crystal & symmetry & system & theory & remark & result \\
\hline
FeCo$_8$Se$_8$ & Fm$\bar{3}$m & - & PET-OMat-S (machine-learned potential) & - & E$_f$ -0.21 eV/atom \\
ZrSiC$_2$ & P6$_3$mc & - & PET-MAD-S 1.6 (machine-learned potential) & - & bulk modulus B$_0$ 157 GPa \\
NbRuSb half-Heusler & - & - & MACE-MPA-0 (machine-learned potential) & - & volume per atom 19.7 Å³/atom \\
NbMo & Cmmm & (100) surface, 9.7-Å-thick slab & WC & doubtful: it includes the strain energy of another functional's geometry & surface energy per unit area 3.34 J/m2 \\
Al2TeSe & P-6m2 & - & r2SCAN+D4 & - & volume per atom 28.3 Å³/atom \\
CaMn$_2$Sb$_2$ & P$\bar{3}$m1 & neutral vacancy on the Sb sublattice (V$_\text{Sb}$), -2.4% biaxial strain in the (0001) plane of the ordered structure, 30-atom supercell, referenced to the pure elements & MACE-MPA-0 (machine-learned potential) & - & E$_{form}$ 2.05 eV \\
Fe$_2$Ni & P$\bar{3}$m1 & (10$\bar{1}$0) surface, 13.5-Å-thick slab & PET-OMat-S (machine-learned potential) & - & surface energy per unit area 2.24 J/m2 \\
W$_4$Se$_7$S & - & substitutional Sb on the W site (Sb$_\text{W}$) (next to 6 Se) in a sheet, 25% Sb-doped & LAK & doubtful & total spin moment per cell 1 Bohr magnetons; largest local spin magnetic moment μ$_{spin}$ 0.362 Bohr magnetons \\